Computed values

## trigonal HfSc2C2O (P-3m1, trigonal)
r2SCAN, with independent particles results
optical constant k of the film at 248 nm: 1.61
film n at 248 nm: 2.51

## hexagonal NiLaP (P6_3/mmc, hexagonal)
r2SCAN, with independent particles results
optical constant k of the film at 248 nm: 1.50
film n at 248 nm: 2.30

## tetragonal ZnMg2Li6Si3Te12 (I-4, tetragonal)
r2SCAN with the gap of HSE06, with independent particles results
optical constant k of the film at 248 nm: 1.59
film n at 248 nm: 2.84

## ZnV2O6 (Pbcn)
r2SCAN+U with the gap of HSE06, with independent particles results
optical constant k of the film at 248 nm: 1.94
film n at 248 nm: 2.79